Calculated properties

hexagonal Zn₄Ga₄Mo₃O₁₆ (space group P6₃mc, no. 186)
functional: r2SCAN with independent particles and HSE06's gap
independent-particle electronic dielectric constant: 5.21
V-number: 11.8
polarization anisotropy of the absorption onset: 0.02 eV
photovoltaic efficiency limit for an absorber thickness of 500 nm: 4.1 %
absorption coefficient at 589 nm: 0.00 per μm

hexagonal Rb₂NaAs (space group P6₃/mmc, no. 194)
functional: r2SCAN+rVV10 with independent particles and r2SCAN+rVV10's gap
independent-particle electronic dielectric constant: 7.06
polarization anisotropy of the absorption onset: 0.18 eV

monoclinic NbSe₂Br₂ (space group C2/m, no. 12)
functional: an independent-particle absorption spectrum (r2SCAN, shifted to HSE06's gap)
independent-particle electronic dielectric constant: 7.16
Δn(ω→0) in the IPA: 0.302
static refractive index in the independent-particle approximation: 2.68
theoretical absorption onset relative to the band gap: 0.11 eV

hexagonal NaCuS (space group P6̄m2, no. 187)
functional: r2SCAN+rVV10 with independent particles and HSE06's gap
independent-particle electronic dielectric constant: 5.89
polarization anisotropy of the absorption onset: 2.16 eV
photovoltaic efficiency limit for an absorber thickness of 500 nm: 27.6 %
absorption coefficient at 589 nm: 6.58 per μm